First-principles data

compound  space group  system  method  remark  result  measured
cubic NaCaCoH₆  F4̄3m  (110) surface plane, 9.8 Å slab  HSEsol  -  computed band gap 4.16 eV  -
monoclinic Zr₅NbC₅  C2/m  (100) surface plane, 14.7 Å slab  HSE  -  density of states within about 0.2 eV of the Fermi level 0.279 states/eV per atom  -
KRh2P2  I4/mmm  (100) surface, 5.8 Å film  r²SCAN  -  work function 4.12 eV  -
trigonal TiRhZn  P3̄m1  -  GGA-PBEsol  -  elastic constant C33 296.3 GPa; elastic constant C44 29.47 GPa; Poisson's ratio (Hill average) 0.378; longitudinal speed of sound in a polycrystal 5.306 km/s; transverse speed of sound in a polycrystal 2.352 km/s; elastic Debye temperature 326.6 K  -
TaNb2W2Mo  Amm2  (010) surface, 4.5 Å film  HSE  doubtful: it includes the strain energy of another functional's geometry  surface energy 3.01 J/m²  -
rhombohedral MgNi₄O₈  R3̄m  Se incorporated on the O sublattice (Se(O)) (3-fold site), 1 out of 16  B3PW91  not the ground state  computed widest gap near the Fermi level 1.731 eV; computed gap between filled and empty levels 1.731 eV; net spin moment of the cell 4 μB; largest spin moment on one atom 1.697 μB  -
orthorhombic FePtPdNi₅  Amm2  -  GGA-PBEsol  -  density of states within about 0.4 eV of the Fermi level 1.228 states/eV per atom; largest spin moment on one atom 2.960 μB  -
tetragonal ZrPdIn₂  P4/mmm  -  r²SCAN  -  density of states within about 0.4 eV of the Fermi level 0.423 states/eV per atom  -
Nb6RuAu  Pm-3  neutral Ru vacancy, 32-atom cell, from the pure elements  GGA-PBEsol  -  formation energy 4.45 eV  -
monoclinic AgCu₂  C2/m  -  HSE  -  density of states within about 0.4 eV of the Fermi level 0.231 states/eV per atom  -
tetragonal IrCuZnGa  I4̄m2  (100) surface plane, 9.5 Å slab  vdW-DF-C09  -  work function 4.40 eV  -
orthorhombic Ag₂ClBr  Fmm2  (100) surface plane, 11.2 Å slab  PET-MAD-S 1.6 (machine-learned potential)  -  surface energy 0.09 J/m²  -
monoclinic K₂NbCl₂Br₄  C2/m  (001) surface plane, 5.9 Å slab  LDA  doubtful  work function 4.50 eV  -
orthorhombic TiV₃In₂  Amm2  -  GGA-PBEsol  -  formation energy 0.01 eV per atom  -
tetragonal La₂Rh₂In  P4/mbm  (100) surface plane, 11.4 Å slab  LDA  -  density of states within about 0.2 eV of the Fermi level 0.619 states/eV per atom  -
tetragonal RbMnSe₂  I4̄m2  (100) surface plane, 3.9 Å slab  N12  -  magnetic moment 1.00 μB per atom  -
Sr2MgZnBi4  I-4m2  (100) surface, 4.5 Å film  HISS  -  ionization energy 4.46 eV  -
monoclinic Bi₃SbSe₃Te₃  Cm  Pb incorporated on the Bi sublattice (Pb(Bi)) (site 2 of 3), 1 out of 9  r²SCAN+rVV10  -  substitution energy 0.00 eV  -
tetragonal LaScP  I4/mmm  (100) surface plane, 4.2 Å slab  r²SCAN  -  work function 2.86 eV  -
MnCo5Ga2  I4/mmm  -  r²SCAN  -  lowest optical phonon at the zone centre (negative if imaginary) 162.5 cm⁻¹  -
tetragonal Ti₅Ga₃  I4/mcm  (101) surface plane, 11.1 Å slab  GGA-PBEsol  -  work function 3.94 eV  -
rhombohedral AgSnCl₃  R3̄  -  HSE  -  volume 28.5 Å³ per atom  -
V3Mo2Pd  P4/mmm  Fe substituting for V (next to 4 Mo, 4 Pd and 6 V), 1 in 12  MACE-MPA-0 (machine-learned potential)  -  substitution energy 0.31 eV  -
K2NiF4-type Ba₂SnO₄  -  Ni incorporated on the Sn sublattice (Ni(Sn)), 1 out of 5  HSE  -  computed gap between filled and empty levels 2.547 eV  -
rhombohedral Pt₃Sn₄  R3̄m  -  optB88-vdW  -  density of states within about 0.4 eV of the Fermi level 0.333 states/eV per atom  -
orthorhombic IrNiGe₂  Pmc2₁  (110) surface plane, 9.1 Å slab  GGA-PBEsol  -  density of states within about 0.2 eV of the Fermi level 0.492 states/eV per atom  -
cubic GdAgCu₄  F4̄3m  neutral Cu vacancy (V(Cu)), supercell size: 24 atoms, reference: pure elements  PET-OMat-S (machine-learned potential)  -  formation energy 0.83 eV  -
weissbergite (TlSbS₂)  P1̄  (001) surface plane, 11.2 Å slab  sX-LDA  -  computed band gap 1.80 eV  bulk TlSbS2 (P-1): band gap = 1.54 eV (300 K, indirect, electroabsorption)
rhombohedral Hf₅TiNbN₇  R3m  -  r²SCAN-L  doubtful: it includes the strain energy of another functional's geometry  formation energy -1.76 eV per atom  -
monoclinic Rb₂TcBr₂I₄  C2/m  (001) surface plane, 12.6 Å slab  r²SCAN+SOC  doubtful: it includes the strain energy of another functional's geometry  surface energy 0.08 J/m²  -
orthorhombic Cs₄TlBi₃  Pmm2  -  GGA-PBEsol  -  density of states within about 0.4 eV of the Fermi level 0.462 states/eV per atom  -
trigonal Pb₂SnS₂Te  P3m1  neutral S self-interstitial (Sᵢ), 36-atom host supercell  HSE  -  largest shift of a host atom 1.069 Å  -